Computed values

## tetragonal PbTiO₂S (space group P4/mmm, No. 123)
LDA results
lowest q = 0 optical phonon frequency ν_opt (minus sign if imaginary): -267.7 1/cm